Simulation summary

compound, symmetry, experiment, theory, result
TaAsO4, #53, -, r2SCAN meta-GGA, ρ 6.31 g cm⁻³; energy above the lowest-energy combination of other phases 16 meV atom⁻¹; energy of cohesion 5.98 eV atom⁻¹
molybdenum trioxide, #176, "MoO3 (rhombic, Pnma): density 4.7 g/cm³", r2SCAN+U, ρ 3.89 g cm⁻³; energy above the lowest-energy combination of other phases 48 meV atom⁻¹
Na2Zr9O6N6, #12, -, r2SCAN meta-GGA, ρ 5.91 g cm⁻³; energy above the lowest-energy combination of other phases 68 meV atom⁻¹; energy of cohesion 6.73 eV atom⁻¹; DOS at EF 0.32 per eV per atom
BaCoO2, #152, -, r2SCAN+U, ρ 5.63 g cm⁻³; energy above the lowest-energy combination of other phases -2 meV atom⁻¹
HfGa, #62, -, r2SCAN meta-GGA, ρ 11.17 g cm⁻³; energy of cohesion 5.20 eV atom⁻¹; DOS at EF 0.441 per eV per atom
Cs6Tl2YTe4F23, #2, -, r2SCAN+rVV10, ρ 4.70 g cm⁻³; energy above the lowest-energy combination of other phases 107 meV atom⁻¹; energy of cohesion 3.87 eV atom⁻¹
Ag2HgGeTe4, #111, -, r2SCAN+rVV10, ρ 6.53 g cm⁻³; energy above the lowest-energy combination of other phases 41 meV atom⁻¹; energy of cohesion 2.70 eV atom⁻¹; DOS at EF 0.17 per eV per atom
U3Zr6C7N2, #162, -, r2SCAN meta-GGA, ρ 9.30 g cm⁻³; energy of cohesion 7.30 eV atom⁻¹; DOS at EF 0.532 per eV per atom
LiNb2S4, #166, -, r2SCAN+rVV10, ρ 4.36 g cm⁻³; energy above the lowest-energy combination of other phases 28 meV atom⁻¹; energy of cohesion 5.32 eV atom⁻¹; DOS at EF 0.39 per eV per atom
Zr3Bi2N2, #164, -, r2SCAN meta-GGA, ρ 8.89 g cm⁻³; energy of cohesion 5.64 eV atom⁻¹; DOS at EF 0.349 per eV per atom
MoPt3, #59, -, r2SCAN meta-GGA, ρ 18.61 g cm⁻³; energy above the lowest-energy combination of other phases 18 meV atom⁻¹; energy of cohesion 5.97 eV atom⁻¹; DOS at EF 0.71 per eV per atom
LiBa2BiSe, #194, -, r2SCAN+rVV10, ρ 5.53 g cm⁻³; energy above the lowest-energy combination of other phases 13 meV atom⁻¹; energy of cohesion 3.82 eV atom⁻¹